DFT results

Q: What does transition-state theory on ωB97M-V//r²SCAN+rVV10 with a CCSD(T) cluster correction give for the etch step (*Si)SiF3 + HF(g) + HF(g) → *SiH + HF(g) + SiF4(g) (HF breaking the last Si-Si back bond, with a second HF as the proton's relay; once the site has reacted with 2 HF) on H-terminated Si(100)-(2×1), one H per dimer atom (1.18 nm² supercell) (remark: r2SCAN+rVV10 missed its lab check on barriers)?
A: The log10 k_ads→TS (s⁻¹) at 25 °C, adsorbed state as reactant is -17.9, the log10 k_ads→TS (s⁻¹) at 250 °C, adsorbed state as reactant is -5.1 and the log10 k_ads→TS (s⁻¹) at 600 °C, adsorbed state as reactant is 1.7.

Task: estimate the HSE06 result for a complex of a native oxygen interstitial and aluminum incorporated on the zinc sublattice (O_i–Al_Zn) in IGZO (space group P2/m) (Ga and Zn ordered in rows, charge 0, spin 1/2, about C1 symmetry, nucleus: O with 1 Al at 1.82 Å, 1 Ga at 1.82 Å, 1 O at 2.05 Å and 1 Zn at 2.24 Å, part of the defect, 2.05 Å from the atom with the most spin) (remark: this charge is never the stable one).
Answer: isotropic hyperfine parameter a for ¹⁷O -83.2 MHz, oxygen-17 anisotropic hyperfine constant b, defined by A∥ = a + 2b -71.0 MHz, spin density integrated over the atom's Voronoi cell 0.427 electrons, s-projected spin magnetization within the atom's PAW sphere 0.013 electrons and atomic p spin population ρp (PAW sphere) 0.369 electrons